Calculated properties

Calculations on the gas-phase dissociation CoF4 → CoF3 + F with B2GP-PLYP-D3(BJ)//ωB97X-D3(BJ) (remark: not checked against measurements) yield a BDE(0 K) of 1.73 eV.
Calculations on 3C-SiC (F-43m) with Ga on 6.25% of the Si sites (3.0×10²¹ cm⁻³) (periodic array of neutral dopants, at the undoped r2SCAN lattice, no spin-orbit coupling) with LAK on r²SCAN geometries (remark: the same calculation in HSE06 missed its lab check) yield a rigid-band m*_opt of the dopant-free host at matched hole concentration of 0.736 m_0 and an unscreened plasma frequency ħω_p (rigid-band model of the undoped host, same hole density) of 2.38 eV.
Calculations on AlMe3 adsorbed on bare amorphous InGaZnO4 (coverage 0.86 per nm², intact) with rev-vdW-DF2//r²SCAN+rVV10 (remark: not checked against measurements; one small patch, and a learned potential made the glass; at best metastable, as a reacted form is lower in r2SCAN+rVV10) yield an adsorption energy with respect to half a free trimethylaluminum dimer of -1.59 eV.
With rev-vdW-DF2, we obtain for CH3N(CH3)CH(O)CHN(CH3)CH3 adsorbed on the Co (0001) facet a shortest adsorbate-to-substrate N–Co bond distance of 2.10 Å, a shortest adsorbate-to-substrate C–Co bond distance of 2.03 Å, a shortest adsorbate-to-substrate O–Co bond distance of 1.94 Å, a r_max(C–N), adsorbate-internal bonds of 1.50 Å, a d_C–C of the adsorbed species of 1.54 Å and a C-O bond length of the adsorbed species of 1.40 Å.
Calculations on Zr at the coincidence interface of Cu(111) with β-Si3N4(0001) (one solute atom per 0.50 nm², matched at 9:1 surface cells, rotated by 0°, Si3N4 strained by -0.3% and -0.3%) with r2SCAN (remark: this method missed its lab check; an idealized interface, with no sites tried inside the Si3N4; the conductor would break within itself first; the fracture surfaces are metastable) yield an effect of solute on work of separation, per solute atom, Rice-Wang (positive = cohesion-enhancing, negative = embrittling), Cu-side fracture surface carrying the solute of 0.87 eV and a change in work of separation per unit area (solute on the Cu fracture surface) of 0.28 J/m^2.
With DD-PBE0, we obtain for a peroxo species hosting self-trapped holes (charge state +2) in amorphous In-Ga-Zn-O (cation composition 1:1:4) (on atoms within a few Å of an O site at the top of the valence band, originally bonded to Zn at 1.86 Å, Zn at 1.89 Å, In at 1.97 Å) (remark: a learned potential made the glass; not checked against measurements, and a related check on crystals missed; one site in one model) an E_c − ε(0/+2) of 2.43 eV and an ε(0/+2) − E_v of 0.86 eV.
With r²SCAN+rVV10, we obtain for a freestanding HfO2 membrane with (101) faces and 5 cation layers, derived from the polar oIII polymorph (Pca2_1) (polar axis c, bare) (remark: not checked against measurements; it may have no barrier to the lower form; only metastable) a mean cation–O bond length for 2-coordinate O on the negatively polarized surface of 1.98 Å, a ⟨q_Bader⟩ of O bound to 2 cations at the P− face of -1.24 e, a mean cation–O bond length for 3-coordinate O on the negatively polarized surface of 2.12 Å and a ⟨q_Bader⟩ of O bound to 3 cations at the P− face of -1.30 e.
Calculations on thermal ALD of WSi2 on Si-terminated tetragonal WSi2(112) from W(C6H6)2, then SiH4 (doses: 10 Pa for 2 s then 100 Pa for 10 s, with 5 s purges) with a mean-field microkinetic model on RPBE//rev-vdW-DF2 (worse than guessing on published processes) (remark: this model missed its lab check; the model has no sink for the precursor's carbon, so any that stays limits growth; saturation is unsure, as dense layers rebuild the surface; no growth of WSi2, with solid SiC favoured; that may be false, as this functional puts deposition too far uphill; not yet steady) yield a net Si deposition per ALD cycle at 400 °C of 0.012 atoms/nm² and a net W deposition per ALD cycle at 400 °C of 0.0062 atoms/nm².
Calculations on the reactant-side complex (gas-phase oxidative addition, IrCl(CO)2 + HCl → IrHCl2(CO)2) (singlet) with ωB97X-D3(BJ) yield a Cl–H separation for the bond that undergoes scission in the reaction of 1.33 Å, a Mayer bond index of the Cl-H bond that the reaction cleaves of 0.83, a d(Ir–Cl) for the bond formed by the reaction of 2.44 Å, a MBO of the Ir–Cl bond that forms in the reaction of 0.42, a d(Ir–H) for the bond formed by the reaction of 2.58 Å and a MBO of the Ir–H bond that forms in the reaction of 0.00.
Calculations on the neutral Nb vacancy in NbC (Fm-3m) with PBEsol on r²SCAN geometries (remark: not checked against measurements; the ideal crystal is unstable in this method) yield a formation energy relative to bulk Nb of 4.94 eV.
With ωB97M-V//ωB97X-D3(BJ), we obtain for the gas-phase dissociation WHCl → WCl + H (remark: not checked against measurements) a BDE(0 K) of 3.03 eV.
With RPBE at r²SCAN's lattice, we obtain for a F–Au defect pair (F_i–Au_Si) in Si-I (charge 0, C1 symmetry) (remark: the ground state's spin is unsure; further local modes may be missing) a F–Si bond length at the defect (64-site supercell, single k-point) of 1.643 Å.
With LDA, we obtain for antipolar orthorhombic (Pbca) ZrO2 with Ce on 3.12% of the cation sites (stress-free, one quasi-random Zr31CeO64 cell) (remark: not checked against measurements) an E − E_Pca2_1 of -11.7 meV per formula unit.
Calculations on octafluorocyclobutane adsorbed on β-Si3N4(0001) with 6.0 F and 6.0 NH per nm² (coverage 0.67 per nm², intact) with r²SCAN+rVV10 (remark: not checked against measurements) yield a binding energy to the surface (negative if bound) of -0.51 eV.
Calculations on the gas-phase dissociative electron attachment e⁻ + ZrCpMe2 → ZrMe2 + Cp⁻ with PBE0-D3(BJ)//ωB97X-D3(BJ) (remark: not checked against measurements; a ground state's spin is unsure) yield a thermodynamic threshold (T = 0 K) of 2.71 eV.
Calculations on the reaction Al(CH2CHCH2)(CH3)* → Al(CH2CHCH2)* + CH3* on Al/Ni-terminated NiAl(110) with rev-vdW-DF2 (remark: this method puts whole depositions too far uphill) yield a reaction energy relative to isolated adsorbed species, without coadsorbate interactions of 0.51 eV.
With r²SCAN+rVV10, we obtain for the reaction Zr-O + H2 → Zr-H + H-O of one molecule with one Zr-O bond in amorphous ZrO2 (at one 2.07 Å bond picked for a low transition state, with the attacked Zr bonded to 6 O, and the leaving O to 3 Zr at angles of 126° and 129° to the bond) (remark: this method missed its lab check on reaction energies; a learned potential made the glass; other bonds change too; the search is unsure in glasses with a metal; the attacked bond doesn't fully break) an energy change on reaction, starting from the free gas and the gas-free glass (negative when favoured) of 0.54 eV.
Calculations on the gas-phase reaction GeH2(AsH3) → GeH2 + AsH3 with a collision-limit estimate on ωB97M-V//PBE0-D3(BJ) (remark: not checked against measurements) yield a common logarithm of an upper bound on the high-pressure-limit rate constant in s⁻¹ at 200 °C of 9.7, a common logarithm of an upper bound on the high-pressure-limit rate constant in s⁻¹ at 300 °C of 10.8 and a common logarithm of an upper bound on the high-pressure-limit rate constant in s⁻¹ at 400 °C of 11.6.
With r²SCAN ΔSCF, we obtain for substitutional F on the O site in alpha-Al2O3 (R-3c) (charge +1, atom: O with 4 Al at 1.87 to 1.96 Å, 2.6 Å from the defect) (remark: such values missed their lab check) a ΔE_B(O 1s) relative to the perfect crystal of 0.63 eV, an initial-state O 1s binding-energy shift with respect to the pristine crystal of 0.68 eV and a core-hole screening component of the oxygen 1s XPS chemical shift vs. the defect-free crystal of -0.05 eV.
Calculations on near-interface oxygen vacancy in a-Al2O3/a-InGa3Zn2O8 (1.3 Å into the amorphous Al2O3 from interface 2, total charge +2, reaction: H in the O vacancy + H on a nearby anion → the vacancy + H2) with HSE06 (remark: one path at one site in one model; the reactants have a lower arrangement; not checked against measurements) yield a forward activation energy of 0.84 eV and a reaction energy ΔE_r (E_FS − E_IS) of 0.41 eV.
With binary-encounter-Bethe (BEB) theory on Hartree-Fock orbitals with an ωB97M-V threshold, we obtain for gaseous RhBr(CO)2 (name: bromodicarbonylrhodium) (remark: not checked against measurements; Hartree-Fock's electronic state may differ from DFT's) a total electron-impact ionization cross section at 10 eV of 0.105 Å², a total electron-impact ionization cross section at 12 eV of 0.823 Å², a total electron-impact ionization cross section at 15 eV of 2.42 Å², a total electron-impact ionization cross section at 20 eV of 4.92 Å², a total electron-impact ionization cross section at 30 eV of 9.01 Å² and a total electron-impact ionization cross section at 50 eV of 12.6 Å².
Calculations on the gas-phase dissociative electron attachment e⁻ + MoCp2(OMe) → MoCp(OMe)⁻ + Cp with ωB97M-V//ωB97X-D3(BJ) (remark: not checked against measurements) yield a thermodynamic threshold (T = 0 K) of 2.82 eV.
Calculations on an O atom (bonded to 1 Si at 1.64 Å and 2 Hf at 2.15 to 2.19 Å; 2.4 Å from the defect's centre; 0.2 Å into the amorphous SiO2 from the interface) at an O vacancy (charge -1; spin moment 1 μB; 0.5 Å into the monoclinic HfO2 from the interface) in a stack of amorphous SiO2 with a monoclinic HfO2(001) overlayer with PBEsol ΔSCF on HSE06 geometries (remark: atoms' shifts narrowly missed their lab check; one small model of the interface; the mean of any spin-split line; includes this model's interface dipole) yield an E_B(O 1s) − mean E_B(O 1s, interior of defect-free monoclinic HfO2) of 0.43 eV.
Calculations on Bi_Te point defect in suspended monolayer 2H-MoTe2 with HSE06 (remark: such sites, shapes and spins missed their lab check) yield a separation between the Bi atom and its closest neighbour, Mo, for q = +1 of 2.88 Å, a Bi Bader charge, charge state +1 of 0.18 e, a net spin magnetic moment (q = 0) of 1 μB, a separation between the Bi atom and its closest neighbour, Mo, for q = 0 of 2.86 Å, a Bi Bader charge, charge state 0 of 0.09 e and a net spin magnetic moment (q = -1) of 0.0 μB.
Calculations on gas-phase negative ion formation via e⁻ + IrF2Cl → IrFCl⁻ + F with CCSD(T)//ωB97X-D3(BJ) (remark: not checked against measurements) yield a thermodynamic threshold (T = 0 K) of 0.39 eV.
With PBEsol, we obtain for wurtzite GaN with Gd on 8.33% of the cation sites ((0001) film at +2% biaxial strain, one quasi-random Ga44Gd4N48 cell, single domain) (remark: the same calculation in r2SCAN+rVV10 missed its lab check) an effective thin-film piezoelectric coefficient d33,f (substrate-clamped, along the surface normal) of 4.66 pm/V.
With r²SCAN+rVV10, we obtain for the reaction N-H* + Ru(EtCp)2 → N-Ru(EtCp)* + EtCpH (Ru(EtCp)2 = bis(ethylcyclopentadienyl)ruthenium) on a-Si2N2O (NH2: 1.7 nm⁻², OH: 3.4 nm⁻², NH: 3.4 nm⁻²) (1.18 nm² cell) (remark: not checked against measurements; its edge-sharing tetrahedra may be unusually reactive; one patch of a glass that a learned potential made; the slab has a lower form) a reaction energy from the separated reactants to the adsorbed products of 0.61 eV, a ΔE_r for non-interacting reactants going to non-interacting products of 2.56 eV, a ΔE_r for non-interacting reactants going to non-interacting products, with the surface annealed of 2.08 eV and a product desorption energy of 1.95 eV.
Calculations on the rutile polymorph of TiO2 ((100) film clamped to the lattice of RhO2, space group Pnn2, the ideal rutile cell's axes, single domain at 0 K and fixed strain) with LDA (remark: the same calculation in r2SCAN+rVV10 missed its lab check; the cell is polar, so this may be a frozen ferroelectric's response; undoped rutile TiO2 comes out much too soft) yield a cross-plane relative permittivity ε_r from the D–E chord between ±1 MV/cm of 144, an out-of-plane induced polarization at 1 MV/cm of 12.64 μC/cm² and an out-of-plane W_st at 1 MV/cm of 6.42 J/cm³.
With rev-vdW-DF2, we obtain for C on Se's site in free-standing monolayer WSe2 (2H) under 4% biaxial tension (remark: a lower bound, as the guest's own compounds aren't counted; not checked against measurements) a charge-neutral formation energy, W-rich limit, C from graphite of 2.37 eV and a charge-neutral formation energy, Se-rich limit, C from graphite of 3.04 eV.
Calculations on an isolated pair of neutral H and Sc atoms (lowest electronic state found, head-on collision, by centre-of-mass energy) with scalar-relativistic r²SCAN (remark: not checked against measurements) yield a r_min(E = 1000 eV) of 0.1378 Å and a r_min(E = 3000 eV) of 0.0658 Å.
With one-shot HSE06 on r²SCAN+rVV10 orbitals and geometries, we obtain for an isolated SnO2(100) slab of 10 cation planes built from the α-PbO2-like Pbcn phase (indexed on a 4.7 × 5.7 × 5.2 Å cell, bare) (remark: not checked against measurements; the k-mesh can miss a band edge) an ionization energy averaged over both surfaces of 9.13 eV.
Calculations on the reaction H2* + O* → OH* + H* on Mo(110) precovered with 10.7 O per nm² (1.12 nm² cell) with RPBE//rev-vdW-DF2 (remark: the layer has a lower arrangement that the search missed; the layer rearranges into a higher form than its reference, and a lower one may exist) yield an E_act vs. separately adsorbed reactants of 1.51 eV.